1. Sc3AlN (space group Cmmm, orthorhombic): MACE-MPA-0 (machine-learned potential) shear modulus (Hill average) 62.58 GPa, Young's modulus (Hill average) 152.9 GPa, Poisson's ratio (Hill average) 0.222, longitudinal speed of sound in a polycrystal 7.198 km/s, transverse speed of sound in a polycrystal 4.303 km/s, elastic Debye temperature 548.4 K; vs measured: Sc3AlN (cubic, Pm-3m): Young's modulus 249 GPa
2. PdCuIn2 (space group P-3m1, trigonal): DFT (r2SCAN) volume 20 Å³/atom
3. NaLi2AuI4 (space group I-42m, tetragonal), at the lattice parameters of NaLi2AgI4: DFT (PBEsol) lowest optical phonon at the zone centre (negative if imaginary) 18.84 cm⁻¹, mean electronic relative permittivity 3.851, long-wavelength refractive index (mean over directions) 1.962, birefringence (extraordinary less ordinary index) 0.054
4. Ta4Au (space group I4/m), -1% biaxial strain in the (110) plane: EAM (force field) volume 18 Å³/atom
5. Ta2NbWCu2 (space group Cmmm, orthorhombic), at the lattice parameters of Ta2NbWRu2: hybrid DFT (HSE06) density of states within about 0.2 eV of the Fermi level 0.451 states/eV per atom
6. ZrNb5 (space group C2/m): PET-MAD-S 1.6 (machine-learned potential) bulk modulus 113 GPa
7. ordered Mg0.5Zn1.5Pd (space group P6/mmm, hexagonal): rev-vdW-DF2 volume 16 Å³/atom
8. ZrNiSi2 (space group P4/nmm, tetragonal): DFT (r2SCAN) elastic constant C33 192.9 GPa, elastic constant C44 121.5 GPa, Poisson's ratio (Hill average) 0.237, longitudinal speed of sound in a polycrystal 6.804 km/s, transverse speed of sound in a polycrystal 3.994 km/s, elastic Debye temperature 532.3 K
9. TiCuAg (space group P63/mmc): PET-OMAD-S (machine-learned potential) bulk modulus 129 GPa
10. WZn7 (space group Fm-3m, cubic): PET-OMat-S (machine-learned potential) volume 15 Å³/atom
11. CdGa4P4Te (space group R3m, rhombohedral): DFT (PBEsol) energy of formation -0.3 eV/atom
12. ordered Na0.5K0.5TlBr2 (space group Cmmm, orthorhombic): DFT (PBEsol) energy of formation -1.3 eV/atom
13. K2Rb2SSe (space group P4mm): DFT (PBEsol) calculated band gap 1.8 eV
14. ZrSnS2Te2 (space group P3m1, trigonal), -0.75% strain applied along the [11-20] axis: rVV10 lattice constant a 3.912 Å, lattice constant c 12.72 Å, density 5.237 g/cm³, mean distance to the nearest neighbour 2.739 Å, shortest distance from Sn to its first shell of neighbours 2.673 Å, longest distance from Sn to its first shell of neighbours 2.975 Å
15. SrAu2Sn2 (space group I4/mmm, tetragonal): optPBE-vdW energy of formation -0.5 eV/atom
16. α-Mg2C3, ε_biax = -1.2% in the (001) plane: hybrid DFT (HSE06) volume 12 Å³/atom
17. ordered CsSr0.5Ca0.5I3 (space group Fm-3m, cubic): BEEF-vdW mean electron mass 0.34 m_e
18. BaCa4Cd (space group P4/mmm): DFT (r2SCAN) (remark: without LO-TO splitting) top optical phonon 168 cm-1
19. In2Ga3Al2P7 (space group R3m): DFT (r2SCAN) calculated band gap 1.4 eV
20. TaP (space group I4_1md, tetragonal): DFT (PBEsol) energy of formation -1.0 eV/atom
21. TaW3 (space group P4/nmm, tetragonal): SevenNet-0 (machine-learned potential) (remark: without LO-TO splitting) top optical phonon 156 cm-1
22. ordered PbS0.8Te0.2 (space group R-3m, rhombohedral): HISS volume 28 Å³/atom
23. InAl2P2Sb (space group Cm, monoclinic): DFT (r2SCAN) energy of formation -0.5 eV/atom
24. Rb2AgRhF6 (space group Fm-3m, cubic): DFT (PBEsol) (remark: doubtful) static permittivity 9